Computed values

At the HSE06 level, electrons trapped by the film itself in a-SiNO (atomic ratio Si:N:O = 40:40:20) (averaged over sites) (remark: this method missed its lab check in oxides; a learned potential made the glass) shows a vertical level above valence band (charge -1 to 0) of 1.71 eV, a vertical level below conduction band (charge -1 to 0) of 2.98 eV, a vertical level above valence band (charge -2 to -1) of 1.53 eV and a vertical level below conduction band (charge -2 to -1) of 3.16 eV.

According to HSE06, a B substitutional on Ge in a-GeO (atomic ratio Ge:O = 33.3:66.7) (averaged over sites) (remark: this method missed its lab check; a learned potential made the glass) has a vertical level above valence band (charge 0 to -1) of 4.22 eV, a vertical level below conduction band (charge 0 to -1) of 1.02 eV, a vertical level above valence band (charge -1 to 0) of 0.72 eV and a vertical level below conduction band (charge -1 to 0) of 4.51 eV.

At the HSE06 level, a Rh substitutional on Si in a-Si3N4 (averaged over sites) (remark: this method missed its lab check in oxides; a learned potential made the glass; often inside a band) shows a vertical level above valence band (charge -2 to -3) of 4.02 eV and a vertical level below conduction band (charge -2 to -3) of 0.19 eV.

According to HSE06, a Ru substitutional on In in a-InGaZnO (atomic ratio In:Ga:Zn:O = 14.3:14.3:14.3:57.1) (averaged over sites) (remark: this method missed its lab check; a learned potential made the glass) has a vertical level above valence band (charge +3 to +2) of 1.24 eV, a vertical level below conduction band (charge +3 to +2) of 1.45 eV, a vertical level above valence band (charge +2 to +1) of 2.22 eV, a vertical level below conduction band (charge +2 to +1) of 0.47 eV, a vertical level above valence band (charge +1 to +2) of 0.41 eV and a vertical level below conduction band (charge +1 to +2) of 2.28 eV.

According to HSE06, Ag in an interstitial position in a-HfSiNO (atomic ratio Hf:Si:N:O = 18.2:18.2:18.2:45.5) (averaged over sites) (remark: this method missed its lab check in oxides; a learned potential made the glass; only 1 of 6 sites gave a value) has a vertical level above valence band (charge +3 to +2) of 1.12 eV, a vertical level below conduction band (charge +3 to +2) of 3.05 eV, a vertical level above valence band (charge +1 to +2) of -0.46 eV, a vertical level below conduction band (charge +1 to +2) of 4.73 eV, a vertical level above valence band (charge +1 to 0) of 3.95 eV and a vertical level below conduction band (charge +1 to 0) of 0.68 eV.

According to HSE06, interstitial O in amorphous La2Hf2O7 (mean over sites) (remark: this method missed its lab check; a learned potential made the glass; only 3 of 6 sites gave a value) has a vertical level above valence band (charge -2 to -1) of 0.29 eV and a vertical level below conduction band (charge -2 to -1) of 5.10 eV.

At the HSE06 level, a Tl substitutional on Hf in a-HfO (atomic ratio Hf:O = 33.3:66.7) (averaged over sites) (remark: this method missed its lab check; a learned potential made the glass; only 2 of 6 sites gave a value) shows a vertical level above valence band (charge -1 to 0) of 0.19 eV and a vertical level below conduction band (charge -1 to 0) of 5.48 eV.

At the HSE06 level, Mo on Si's site in amorphous SiO2 (mean over sites) (remark: this method missed its lab check; a learned potential made the glass; HSE06 spreads holes too much in silica; often inside a band) shows a vertical level above valence band (charge 0 to -1) of 7.50 eV and a vertical level below conduction band (charge 0 to -1) of 0.00 eV.